Compound & System & Theory & Remark & Result \\
\hline
amorphous GaZnO_x (Ga/Zn = 1/1) & Zn atom (bonded to 4 O at 1.89 to 2.14 Å), melt-quench model no. 3, without defects & r²SCAN & such values missed their lab check; a learned potential made the glass & ⁶⁷Zn NQCC (C_Q) 18.0 MHz; asymmetry η$_Q$ of the quadrupole coupling tensor 0.56 \\
amorphous GaZnO_x (Ga/Zn = 1/5) & Zn atom (bonded to 4 O at 1.90 to 2.03 Å), melt-quench model no. 3, without defects & r²SCAN & such values missed their lab check; a learned potential made the glass & ⁶⁷Zn NQCC (C_Q) -19.8 MHz; asymmetry η$_Q$ of the quadrupole coupling tensor 0.27 \\
amorphous Ga-Zn oxide (Ga:Zn = 1:2) & Zn atom (bonded to 4 O at 1.92 to 2.10 Å), defect-free, quenched sample 7 & r²SCAN & such values missed their lab check; a learned potential made the glass; the sign means little, as η is near 1 & ⁶⁷Zn NQCC (C_Q) 18.5 MHz; asymmetry η$_Q$ of the quadrupole coupling tensor 0.94 \\
amorphous InZnO_x (In/Zn = 1/2) & Zn atom (bonded to 5 O; to 6 O without the defect; 3.41 Å from the defect) at interstitial H (charge -1; as a hydroxyl; nearest metals Zn at 2.2 Å, Zn at 2.4 Å, Zn at 2.5 Å, Zn at 2.5 Å and Zn at 2.6 Å) & HSE06 on r²SCAN geometries & such values missed their lab check; a learned potential made the glass; it may ionize in a larger cell; metals trap two of the electrons, and in HSE06 such forms are almost never as stable as charge +1; includes a lasting rearrangement of the glass & ⁶⁷Zn NQCC (C_Q) 18.5 MHz \\
In-Ga-Zn oxide (amorphous, 2:1:3 metal atomic ratio) & Zn atom (bonded to 4 O; 3.95 Å from the defect) at an O vacancy (charge +2; the missing O was bonded to 1 In, 1 Ga and 2 Zn; nearest metals Zn at 2.1 Å, Zn at 2.3 Å, In at 2.4 Å, Ga at 2.4 Å and Zn at 3.3 Å) & LAK on r²SCAN geometries & such values missed their lab check; a learned potential made the glass & ⁶⁷Zn NQCC (C_Q) 21.8 MHz \\
amorphous InZnO_x (In/Zn = 1/5) & Zn atom (bonded to 4 O; 3.71 Å from the defect) at interstitial H (charge -1; as H on metal; nearest metals Zn at 1.7 Å, Zn at 1.7 Å, Zn at 1.7 Å, Zn at 3.3 Å and Zn at 3.4 Å) & LAK on r²SCAN geometries & such values missed their lab check; a learned potential made the glass; usually not the lowest form at this charge & ⁶⁷Zn NQCC (C_Q) -16.1 MHz \\
In-Ga-Zn oxide (amorphous, 1:3:6 metal atomic ratio) & Zn atom (bonded to 4 O at 1.91 to 2.50 Å), melt-quench model no. 6, without defects & HSE06 on r²SCAN geometries & such values missed their lab check; a learned potential made the glass & ⁶⁷Zn NQCC (C_Q) 37.0 MHz \\
In-Ga-Zn oxide (amorphous, 5:1:6 metal atomic ratio) & Zn atom (bonded to 5 O; 3.20 Å from the defect) at an O vacancy with one H 2.7 Å away (charge -1; as H on metal; the missing O was bonded to 2 In and 2 Zn; the metals nearest to the vacant site are In at 1.7 Å, Zn at 1.9 Å, In at 2.0 Å, Zn at 2.7 Å and Ga at 3.6 Å) & HSE06 on r²SCAN geometries & such values missed their lab check; a learned potential made the glass; it may ionize in a larger cell; metals trap two of the electrons, and in HSE06 such forms are almost never as stable as charge +1 & ⁶⁷Zn NQCC (C_Q) 14.6 MHz \\
amorphous In-Zn oxide (In:Zn = 1:3) & Zn atom (bonded to 6 O; to 4 O without the defect; 3.74 Å from the defect) at an O vacancy with one H 3.2 Å away (charge -1; as H on metal; the missing O was bonded to 4 Zn; the metals nearest to the vacant site are Zn at 1.5 Å, Zn at 1.6 Å, Zn at 2.0 Å, Zn at 2.7 Å and Zn at 3.2 Å) & r²SCAN & such values missed their lab check; a learned potential made the glass; it may ionize in a larger cell; metals trap two of the electrons, and in HSE06 such forms are almost never as stable as charge +1 & ⁶⁷Zn NQCC (C_Q) -4.4 MHz; asymmetry η$_Q$ of the quadrupole coupling tensor 0.46 \\
In-Ga-Zn oxide (amorphous, 1:1:2 metal atomic ratio) & Zn atom (bonded to 4 O; 2.09 Å from the defect) at an O vacancy (charge 0; the missing O was bonded to 1 Ga and 2 Zn; nearest metals Zn at 1.6 Å, Ga at 1.6 Å, Zn at 2.1 Å, Zn at 3.3 Å and Ga at 3.3 Å) & LAK on r²SCAN geometries & such values missed their lab check; a learned potential made the glass; includes a lasting rearrangement of the glass & ⁶⁷Zn NQCC (C_Q) 26.1 MHz \\